DFT results

compound & system & method & remark & result \\
\hline
dried amorphous SiO2, with strained, exposed Si and 1.4 free OH per nm² & O atom (in C5H13AlO; bonded to C and Al, and to Si of the surface) of reacted AlMe2(OiPr) (inserted into a surface Si-O bond), coverage 0.69 per nm² & r²SCAN ΔSCF on r²SCAN+rVV10 geometries & its lab check passed, but had no case like this; one small patch, and a learned potential made the glass; the surface is metastable, as it has a lower form; other products may be lower & E$_{B}$(O 1s) (adsorbate-free surface E$_{vac}$ = 0, calibrated to one experimental line) 539.21 eV; XPS chemical shift of O 1s from the substrate component 1.04 eV; initial-state component of the O 1s binding energy shift with respect to the substrate line 1.34 eV; O 1s core-level shift from the substrate line (final-state part only) -0.30 eV \\
OH-terminated amorphous Al$_{2}$O$_{3}$ (7.2 OH nm⁻²) & surface O atom (bonded to 2 Al; accepting an H bond from N; 2.3 Å below the adsorbate-free surface's top heavy atom) beside reacted Hf(NEtMe)4 (turned into C12H33HfN4 (with H from the slab, on O)), θ = 0.45 nm⁻² & PBEsol ΔSCF on r²SCAN+rVV10 geometries & its lab check passed, but had no case like this; one small patch, and a learned potential made the glass; the surface is metastable, as it has a lower form; other products may be lower & E$_{B}$(O 1s) (adsorbate-free surface E$_{vac}$ = 0, calibrated to one experimental line) 535.39 eV; XPS chemical shift of O 1s from the substrate component -0.65 eV \\
hydroxylated monoclinic HfO2(-111), with 2.3 terminal OH and 2.3 bridging OH per nm² & O atom (bonded to Mo, and to Hf of the surface) of intact adsorbed MoO2Cl2, coverage 0.76 per nm² & r²SCAN ΔSCF on r²SCAN+rVV10 geometries & its lab check passed, but had no case like this & E$_{B}$(O 1s) (adsorbate-free surface E$_{vac}$ = 0, calibrated to one experimental line) 535.92 eV; XPS chemical shift of O 1s from the substrate component 0.72 eV; initial-state component of the O 1s binding energy shift with respect to the substrate line 0.97 eV; O 1s core-level shift from the substrate line (final-state part only) -0.25 eV \\